Calculated properties

With WC, we obtain for the Pd-Pt-Ni compound PdPtNi₆ [P-6m2, No. 187] (ferromagnetic (0001) planes stacked antiferromagnetically) (remark: doubtful: the run may have ended in a false, metastable or unconverged electronic or spin state) an electronic DOS in a window of about ±0.2 eV centered on the Fermi energy of 3.004 states/eV per atom and a highest spin magnetic moment among all atomic sites of 0.000 μB.
Calculations on the Ca-Ti-Pt compound CaTiPt₆ [P4/mmm, No. 123] with PBEsol yield an electronic DOS in a window of about ±0.2 eV centered on the Fermi energy of 0.702 states/eV per atom.